an O vacancy near the interface of orthorhombic Hf0.5Zr0.5O2(100) on amorphous Al2O3, 0.0 Å into the amorphous Al2O3 from interface 1, total charge +1, reaction: H in the O vacancy → the vacancy + H on a nearby anion | r2SCAN + transition-state theory with a kT/h prefactor (remark: one path at one site in one model; not checked against measurements) | log10(kf/s⁻¹) with zero-point energy correction at 125 °C: -20.3 | log10(kf/s⁻¹) with zero-point energy correction at 400 °C: -6.5
amorphous indium gallium oxide with an atomic In:Ga ratio of 3:1, In atom (bonded to 5 O; 3.93 Å from the defect) at an O vacancy holding two H (charge +2; as one H on metal and a hydroxyl; the missing O was bonded to 3 In; nearest metals In at 1.8 Å, In at 2.2 Å, In at 2.3 Å, In at 3.7 Å and In at 3.7 Å) | HSE06 on r2SCAN geometries (remark: such values missed their lab check, which had only other elements; a learned potential made the glass) | C_Q (e²qQ/h) of ¹¹⁵In: 196 MHz
Ru(0001), with a quarter layer of O in hcp hollows (2×2), Cl atom (in Cl2Si; bonded to Si, and to Ru of the surface) of reacted SiCl4 (split into Cl2Si (on O and Ru) and 2 × Cl (on Ru)), coverage 0.99 per nm² | r2SCAN+rVV10 (remark: other products may be lower) | Cl-Si bond distance: 2.21 Å | distance from adsorbate Cl to the bonded surface Ru atom: 2.54 Å | height h above the top non-H atom of the adsorbate-free slab: 1.3 Å
the gas-phase dissociative ionization e⁻ + GeF4(OMe2) → GeF4 + Me2O⁺ + 2 e⁻ | r2SCAN-D4//ωB97X-D3(BJ) (remark: not checked against measurements) | thermodynamic energy threshold E_thr at 0 K: 9.97 eV
amorphous phase of In-Ga-Zn-O with 3:1:1 cation stoichiometry, In atom (bonded to 5 O; 3.15 Å from the defect) at interstitial H (charge -1; as a hydroxyl; nearest metals In at 2.5 Å, Zn at 2.7 Å, In at 2.7 Å, In at 2.8 Å and In at 3.1 Å) | DFT-r2SCAN (remark: such values missed their lab check, which had only other elements; a learned potential made the glass; it may ionize in a larger cell; metals trap two of the electrons, and in HSE06 such forms are almost never as stable as charge +1; includes a lasting rearrangement of the glass) | C_Q (e²qQ/h) of ¹¹⁵In: 196 MHz | electric-field-gradient (EFG) asymmetry η: 0.65
rutile GeO2 (P42/mnm), Mg_Ge | DFT-r2SCAN | Bader charge of the Mg atom in charge state -2: 1.76 e
wurtzite AlN with Y on 16.7% of the cation sites, (0001) film at +3% biaxial strain, one quasi-random Al40Y8N48 cell | r2SCAN+rVV10 | effective CN of Al: 3.9 | mean Al bond length: 1.932 Å | effective CN of Y: 4.2 | mean Y bond length: 2.246 Å | effective CN of N: 3.7 | mean N bond length: 1.951 Å
(10-10) surface of AlN with one NH2 group bound to each outermost aluminum atom and one hydrogen atom to each outermost nitrogen atom, O atom (in ClMoO2; bonded to Mo; accepting an H bond from N; one of 2 alike) of the adsorbed product of the step N-H* + MoO2Cl2 → N-MoO2Cl* + HCl, surface coverage 1.08 nm⁻² | PBEsol ΔSCF on r2SCAN+rVV10 geometries (remark: its lab check passed, but had no case like this; the product may have lower forms) | binding energy Eb of the oxygen 1s level with respect to the vacuum level of the surface without adsorbates (calibrated to one measured line): 534.38 eV
atomic N adsorbed on Hf/N-terminated HfN(100) | rev-vdW-DF2 (remark: the program warned about an electronic state) | adsorbate net charge from Bader charge analysis: -1.38 e | ΔΦ upon adsorption (1 adsorbate per 1.03 nm²): 0.57 eV | highest harmonic vibrational frequency of the adsorbate: 615 cm^-1
cubic BN, C_N, charge 0, spin 1/2, about C3v symmetry, nucleus: B with 4 N at 1.56 to 1.57 Å, 2.91 Å from the atom with the most spin, mean of 3 alike | DD-PBE0 on HSE06 geometries | ¹¹B isotropic HFCC: -3.10 MHz | axial part b of the boron-11 hyperfine tensor (where A∥ = a + 2b): 0.53 MHz | CQ(¹¹B): 0.08 MHz | local spin population from Voronoi analysis: -0.002 electrons
gaseous Sn(OMe)3, name: trimethoxotin | ωB97M-V//ωB97X-D3(BJ) | O 2p component of the MO hosting the attached electron after geometry relaxation of the anion: 31 % | Sn 5p component of the MO hosting the attached electron after geometry relaxation of the anion: 29 % | Sn 5s component of the MO hosting the attached electron after geometry relaxation of the anion: 29 % | H 1s component of the MO hosting the attached electron after geometry relaxation of the anion: 5 % | C 2p component of the MO hosting the attached electron after geometry relaxation of the anion: 4 % | RMS orbital radius of the additional electron in the relaxed negative ion: 2.1 Å
gas-phase dissociation Ti(NMe2)(OH)2 → Ti(OH)2 + NMe2 | ωB97M-V//ωB97X-D3(BJ) (remark: not checked against measurements) | bond dissociation energy D_0: 3.47 eV